DFT results

r2SCAN meta-GGA predicts that tetragonal Pt2CuSn (I4/mmm) has an incompressibility of 196 GPa.